{"compound": "unsupported 2-cation-layer Hf₀.₅Zr₀.₅O₂ (001) slab cleaved from the monoclinic P21/c phase", "system": "alternating Hf/Zr layers, coverage of 2 H₂O per 27 Å² surface cell on each side", "method": "r²SCAN+rVV10", "remark": "not checked against measurements; sensitive to the arrangement of H", "mean bond length of oxygen with 2 cation neighbours on the face of lower vacuum level E_vac [angstrom]": 2.02, "average Bader charge of 2-fold cation-coordinated oxygen at the lower-vacuum-level surface [e]": -1.29, "mean bond length of oxygen with 3 cation neighbours on the face of lower vacuum level E_vac [angstrom]": 2.09, "average Bader charge of 3-fold cation-coordinated oxygen at the lower-vacuum-level surface [e]": -1.31, "mean bond length of oxygen with 4 cation neighbours on the face of lower vacuum level E_vac [angstrom]": 2.18, "average Bader charge of 4-fold cation-coordinated oxygen at the lower-vacuum-level surface [e]": -1.34}
{"compound": "unsupported 6-cation-layer ZrO₂ (001) slab cleaved from the monoclinic P21/c phase", "system": "H₂O uptake: 3 per 27 Å² per face", "method": "r²SCAN+rVV10", "remark": "not checked against measurements; some molecules are loosely bound and turn easily; sensitive to the arrangement of H", "mean d(M–O_2c) on the higher-E_vac face [angstrom]": 2.04, "average Bader charge of O bonded to 2 cations at the surface with the higher vacuum level [e]": -1.28, "mean d(M–O_3c) on the higher-E_vac face [angstrom]": 2.11, "average Bader charge of O bonded to 3 cations at the surface with the higher vacuum level [e]": -1.31, "mean d(cation–OH) for OH bonded to 2 cations on the face with higher E_vac [angstrom]": 2.19, "mean Bader charge on OH coordinated to 2 cations on the higher-vacuum-level side [e]": -0.70}
{"compound": "a free-standing (011) film of 4 cation layers cut from polar orthorhombic (Pca21) HfO2", "system": "polar axis c, bare", "method": "r²SCAN+rVV10", "remark": "not checked against measurements; it may have no barrier to the lower form; only metastable", "⟨M–O⟩ bond length of 2-coordinated O at the positive polar (P⁺) termination [angstrom]": 1.99, "average net atomic charge (Bader) of oxygen with 2 cation neighbors at the polarization's positive face [e]": -1.26, "⟨M–O⟩ bond length of 3-coordinated O at the positive polar (P⁺) termination [angstrom]": 2.13, "average net atomic charge (Bader) of oxygen with 3 cation neighbors at the polarization's positive face [e]": -1.33}
{"compound": "(001) slab in vacuum with 7 cation layers cleaved from bulk α-PbO₂-type SnO₂ (space group Pbcn)", "system": "indices defined for lattice constants 4.7, 5.7, 5.2 Å, nothing adsorbed", "method": "r²SCAN+rVV10", "remark": "not checked against measurements", "mean surface M–(μ_2-O) bond distance [angstrom]": 1.98, "average Bader charge on surface O atoms bonded to 2 cations [e]": -1.19, "mean surface M–(μ_3-O) bond distance [angstrom]": 2.13, "average Bader charge on surface O atoms bonded to 3 cations [e]": -1.26}